Calculations on TaAcO4 [Cmc21, no. 36] with r²SCAN with spin-orbit coupling yield an overall single-axis fraction of the CBM spin texture (r2SCAN) of 81 % and a valley splitting at the valence band maximum (r2SCAN) of 0.000 meV.
With r²SCAN with spin-orbit coupling, we obtain for Te2O5 [P21] an overall single-axis fraction of the CBM spin texture (r2SCAN) of 58 % and a valley splitting at the valence band maximum (r2SCAN) of 0.000 meV.